First-principles data

compound & symmetry & theory & onset of direct absorption at 1 per μm [eV] & calculated onset above band gap [eV] & onset of direct absorption at 10 per μm [eV] & direct absorption at 589 nm [per μm] & efficiency of an ideal solar cell 0.5 μm thick by direct absorption [%] \\
\hline
Rb$_3$Y$_3$PtO$_8$ & R$\bar{3}$m, #166 & r2SCAN shifted to the HSE06 gap & 4.58 & 1.23 & 4.89 & 0.00 & 0.1 \\
Sr$_2$Mn$_3$O$_8$ & C2/m, #12 & r2SCAN+U shifted to the HSE06 gap & 3.61 & 0.35 & 4.07 & 0.00 & 1.0 \\
Ba$_2$HBr$_2$F & P$\bar{4}$m2, #115 & r2SCAN+rVV10 shifted to the HSE06 gap & 4.97 & 0.10 & 5.87 & 0.00 & 0.0 \\
CoPO$_4$ & Pca2$_1$, #29 & r2SCAN+U shifted to the HSE06 gap & 3.05 & 0.02 & 3.15 & 0.00 & 4.0 \\
NaCuCl$_2$ & Pnma, #62 & r2SCAN shifted to the HSE06 gap & 4.93 & 0.66 & 5.64 & 0.00 & 0.0 \\
FrTaF$_6$ & R$\bar{3}$, #148 & r2SCAN shifted to the HSE06 gap+SOC & 8.17 & 0.08 & 8.21 & 0.00 & 0.0 \\
C5H5ClN2 & P21/c & r2SCAN+rVV10 shifted to the HSE06 gap & 3.95 & 0.12 & 4.01 & 0.00 & 0.1 \\
La$_3$ScO$_6$ & R$\bar{3}$, #148 & r2SCAN shifted to the HSE06 gap & 5.83 & 0.19 & 6.01 & 0.00 & 0.0 \\
SrLuSi$_4$N$_7$ & P6$_3$mc, #186 & r2SCAN shifted to the HSE06 gap & 4.73 & 0.41 & 5.38 & 0.00 & 0.0 \\
Li$_2$BaZrF$_8$ & I$\bar{4}$, #82 & r2SCAN shifted to the HSE06 gap & 8.45 & 0.10 & 8.83 & 0.00 & 0.0 \\
LiNH$_2$SO$_3$ & Pca2$_1$, #29 & r2SCAN shifted to the HSE06 gap & 8.03 & 0.57 & 9.36 & 0.00 & 0.0 \\
CrMnTl2Br6 & I4/m & r2SCAN+U+rVV10 shifted to the HSE06 gap & 3.88 & 1.16 & 4.11 & 0.00 & 0.9 \\
Fr$_3$MnCl$_5$ & I4/mcm, #140 & r2SCAN+U+rVV10 shifted to the HSE06 gap & 5.43 & 0.16 & 6.77 & 0.00 & 0.0 \\
C35H33NO4S & P1 & r2SCAN+rVV10 shifted to the HSE06 gap & 3.94 & 0.05 & 4.85 & 0.00 & 0.0 \\
NaSrBr$_2$Cl & Cmcm, #63 & r2SCAN+rVV10 shifted to the HSE06 gap & 5.83 & 0.15 & 6.45 & 0.00 & 0.0 \\
PdF$_4$ & P2/c, #13 & r2SCAN+rVV10 shifted to the HSE06 gap & 3.34 & 0.24 & 3.94 & 0.00 & 1.8 \\
HgMoCl5 & P-1 & r2SCAN+U+rVV10 shifted to the HSE06 gap & 3.56 & 0.30 & 3.89 & 0.00 & 1.1 \\
NaH$_2$AsO$_4$·H$_2$O & P2$_1$2$_1$2$_1$, #19 & r2SCAN shifted to the HSE06 gap & 6.51 & 0.37 & 7.01 & 0.00 & 0.0 \\
CsCaHfF$_7$ & Cmcm, #63 & r2SCAN shifted to the HSE06 gap & 9.27 & 0.36 & 9.89 & 0.00 & 0.0 \\
Tl3Zn2F7 & I4/mmm & r2SCAN shifted to the HSE06 gap & 4.84 & 0.02 & 5.00 & 0.00 & 0.0 \\
CaCo$_2$Cl$_6$ & C2/m, #12 & r2SCAN+U+rVV10 shifted to the HSE06 gap & 4.58 & 0.08 & 4.87 & 0.00 & 0.0 \\
ordered Cs$_{0.5}$Rb$_{0.5}$I & P4/mmm, #123 & r2SCAN shifted to the HSE06 gap+SOC & 4.64 & 0.05 & 5.12 & 0.00 & 0.0 \\
C$_{14}$H$_{12}$BNO$_8$ & P$\bar{1}$, #2 & r2SCAN+rVV10 shifted to the HSE06 gap & 4.65 & 0.05 & 4.82 & 0.00 & 0.0 \\
C14H8Br2 & P21 & r2SCAN+rVV10 shifted to the HSE06 gap & 3.68 & 0.07 & 3.70 & 0.00 & 0.6 \\